First-principles data

At the r2SCAN level, a full-Heusler LiIrGa2(110) slab shows a surface energy of 1.06 J/m2.

According to rev-vdW-DF2, orthorhombic SiSe2 [Ibam] has a magnetic moment of 0.00 μB/atom.

According to r2SCAN+rVV10, Ag16Cd7Ge8TaTe8Se24 [Cm] has a formation energy of -0.26 eV/atom.

At the r2SCAN+rVV10 level, the (11-1) surface of K2Pb2Te3 (potassium lead telluride) [C2/c] shows a surface energy of 0.28 J/m2.

According to r2SCAN, a Bi3Ta12SbO36(001) slab [Cm] has a surface energy of 0.92 J/m2.

According to r2SCAN, an isolated Mo impurity in intermetallic TiW3 [Fm-3m] has a heat of solution of Mo of -0.30 eV, a heat of solution of Mo at saturation of -0.04 eV and a change of volume by one atom of Mo of -0.1 Å³.

At the HSE06+D3 level, BiAsTeSe2 [R3m] shows a computed band gap of 0.38 eV.

At the r2SCAN level, an inverse Heusler Fe2CoGa(331) slab shows a surface energy of 2.12 J/m2.

At the r2SCAN level, Ca4FeO6 (calcium iron oxide) [R-3c] shows a density of 3.82 g/cm³ and a cohesive energy of 5.46 eV/atom.

At the r2SCAN level, LiCa26O27 (lithium calcium oxide) [Fm-3m] shows a density of 3.32 g/cm³, an energy above competing phases of 25 meV/atom, a cohesive energy of 5.58 eV/atom and a states at Fermi level of 0.26 per eV per atom.

At the r2SCAN level, an intermetallic Li2AgSn2(101) slab [I41/amd] shows a surface energy of 0.68 J/m2.

According to DD-RSH-CAM, lanthanum(III) tungstate [C2/c] has a computed band gap by DD-RSH-CAM of 6.94 eV.

At the r2SCAN+rVV10 level, MnAsSe3 [C2/m] shows a density of 4.95 g/cm³, an energy above competing phases of 75 meV/atom and a cohesive energy of 3.31 eV/atom.

At the r2SCAN+rVV10 level, Nb3SBr7 [P3m1] shows a formation energy of -1.20 eV/atom.

At the HSEsol level, MgCd3Te4 [Amm2] shows a formation energy of -0.66 eV/atom.

According to r2SCAN, the (100) surface of ZrTaN3 [Pnma] has a surface energy of 1.22 J/m2.

According to r2SCAN, intermetallic Sc5MgAl4 [P4/mmm] has a volume of 19.9 Å³/atom.

At the r2SCAN level, Zn2GaV3O11 (zinc gallium vanadium oxide) [P-1] shows a formation energy of -2.27 eV/atom.

At the r2SCAN+rVV10 level, Sr3BiP [P21/c] shows a formation energy of -1.16 eV/atom.

According to r2SCAN, thortveitite-type scandium digermanate has an electronic permittivity by r2SCAN of 3.58.

According to r2SCAN+rVV10, Ca4ZnO5 (calcium zinc oxide) [R-3m] has a hole self-trapping energy of 0.489 eV and a depth of the self-trapped hole's level of 1.42 eV.

According to r2SCAN, LuZr2N3 (lutetium zirconium nitride) [Immm] has a volume of 12.4 Å³/atom.

According to r2SCAN, HfNbO4 (hafnium niobium oxide) [I41md] has a flatness of the equilibrium shape of 1 and a mean surface energy of the equilibrium shape of 1.14 J/m².

According to r2SCAN, a ZrAl3-type MgPd3(114) slab has an adsorption energy of whole H2S in r2SCAN of -0.71 eV.

According to r2SCAN, Mn3Pd7 [Cmmm] has a volume of 14.8 Å³/atom.

At the r2SCAN level, the (211) surface of LaPt3Se4 (lanthanum platinum selenide) [Pm-3n] shows an adsorption energy of whole CH4 in r2SCAN of -0.29 eV.

At the r2SCAN level, VPd2 [Immm] shows a magnetic moment of 0.00 μB/atom.

According to r2SCAN, BaGdO3 [R-3c] has a formation energy of -2.94 eV/atom.

According to r2SCAN, γ-YPS [P21/c] has a formation energy of -3.50 eV/atom.

According to r2SCAN, chalcopyrite MgSiAs2 [I-42d] has a formation energy of -0.42 eV/atom.

At the r2SCAN+rVV10 level, Zn3TeSe2 [P3m1] shows a bulk modulus of 61 GPa.

At the r2SCAN level, Tm3RhGe2 [Pnma] shows a shear modulus of 43 GPa and a Young's modulus of 112 GPa.